Compound  Space group  System  Theory  Remark  Result
α-gallium(III) nitride  -  complex formed by a Sc substitutional on Ga and a N interstitial, charge 0, spin 1/2, about C1 symmetry, nucleus: N with 1 N at 1.34 Å, 1 Ga at 1.84 Å and 1 Sc at 2.01 Å, part of the defect and with the most spin  r²SCAN on HSE06 geometries  in a test radical the isotropic part was over 25% off the all-electron value  a_iso(¹⁴N) 41.6 MHz; ¹⁴N anisotropic hyperfine constant b (A∥ = a + 2b) 31.4 MHz
wurtzite aluminium nitride  P63mc, No. 186  Zn substitutional on Al, charge 0, spin 1/2, about C3v symmetry, nucleus: N with 3 Al at 1.85 to 1.89 Å and 1 Zn at 1.97 Å, 3.3 Å from the atom with the most spin, mean of 3 alike  HSE06 hybrid DFT  -  a_iso(¹⁴N) 1.91 MHz; ¹⁴N anisotropic hyperfine constant b (A∥ = a + 2b) 2.88 MHz; e²Qq/h (¹⁴N) 0.92 MHz; EFG asymmetry parameter η 0.50; local spin population from Voronoi analysis 0.052 electrons; atomic s spin population ρ_s (PAW sphere) 0.001 electrons
Si2N2O  Cmc21  Al on Si's site next to Al on Si's site, charge 0, spin 1, about C1 symmetry, nucleus: N with 2 Si at 1.76 to 1.77 Å and 1 Al at 1.89 Å, 2.91 Å from the atom with the most spin  DD-PBE0 on HSE06 geometries  -  a_iso(¹⁴N) 12.4 MHz; ¹⁴N anisotropic hyperfine constant b (A∥ = a + 2b) 18.6 MHz; e²Qq/h (¹⁴N) 4.80 MHz; local spin population from Voronoi analysis 0.788 electrons
beta-trisilicon tetranitride  -  complex formed by a B substitutional on Si and a Mg substitutional on Si, charge 0, spin 1/2, about C1 symmetry, nucleus: N with 2 Si at 1.63 to 1.66 Å and 1 Mg at 1.95 Å, 2.63 Å from the atom with the most spin  HSE06 hybrid DFT  -  a_iso(¹⁴N) 4.76 MHz; ¹⁴N anisotropic hyperfine constant b (A∥ = a + 2b) 2.47 MHz; e²Qq/h (¹⁴N) 1.35 MHz; EFG asymmetry parameter η 0.24; local spin population from Voronoi analysis 0.044 electrons; atomic s spin population ρ_s (PAW sphere) 0.002 electrons
hexagonal boron nitride  -  complex formed by an O substitutional on N and an O substitutional on N, at the measured lattice, charge +1, spin 1/2, about Cs symmetry, nucleus: N with 3 B at 1.44 to 1.46 Å, 1.46 Å from the atom with the most spin  DD-PBE0 on HSE06 geometries  -  a_iso(¹⁴N) 9.75 MHz; ¹⁴N anisotropic hyperfine constant b (A∥ = a + 2b) 1.95 MHz; e²Qq/h (¹⁴N) -0.81 MHz; local spin population from Voronoi analysis 0.035 electrons